Calculated properties

non-crystalline Ga-Zn oxide of metal composition Ga:Zn = 1:5, Zn atom (bonded to 4 O; 3.44 Å from the defect) at an O vacancy (charge +2; the missing O was bonded to 1 Ga and 3 Zn; nearest metals Zn at 2.3 Å, Zn at 2.4 Å, Zn at 2.5 Å, Ga at 3.1 Å and Zn at 3.4 Å)
functional: r2SCAN
remark: such values missed their lab check; a learned potential made the glass; includes a lasting rearrangement of the glass
C_Q(⁶⁷Zn): -22.0 MHz
EFG tensor asymmetry: 0.86

non-crystalline In-Zn oxide of metal composition In:Zn = 1:2, Zn atom (bonded to 4 O at 1.91 to 2.03 Å), defect-free, melt-quenched sample 5
functional: LAK on r²SCAN geometries
remark: such values missed their lab check; a learned potential made the glass
C_Q(⁶⁷Zn): -19.0 MHz

amorphous mixed oxide of indium, gallium and zinc in the atomic proportions 2:1:2, Zn atom (bonded to 4 O; 2.88 Å from the defect) at interstitial H (charge +1; as a hydroxyl; nearest metals Zn at 2.5 Å, In at 2.6 Å, In at 2.7 Å, Zn at 2.9 Å and In at 3.1 Å)
functional: HSE06 on r²SCAN geometries
remark: such values missed their lab check; a learned potential made the glass; the sign means little, as η is near 1
C_Q(⁶⁷Zn): 15.4 MHz

amorphous In-Ga-Zn oxide (In:Ga:Zn = 2:3:1), Zn atom (bonded to 5 O; 3.74 Å from the defect) at interstitial H (charge -1; as H on metal; nearest metals Ga at 1.5 Å, Ga at 2.5 Å, Ga at 2.7 Å, In at 2.9 Å and In at 3.2 Å)
functional: HSE06 on r²SCAN geometries
remark: such values missed their lab check; a learned potential made the glass; usually not the lowest form at this charge
C_Q(⁶⁷Zn): 23.2 MHz